Computed values

formula, symmetry, system, theory, remark, isotropic ²⁹Si hyperfine coupling a [MHz], axial ²⁹Si hyperfine coupling b (A∥ = a + 2b) [MHz]
diamond cubic silicon, "Fd-3m, cubic", "As–Zn defect pair (As_{Si}–Zn_{Si}), charge +1, spin 1, about C3v symmetry, nucleus: Si with 4 Si at 2.33 to 2.36 Å, 3.86 Å from the atom with the most spin, mean of 3 alike", PBEsol on HSE06 geometries, the ground state is unsure; probably depends on the cell's size; the isotropic part lacks core polarization, 1.18, -0.71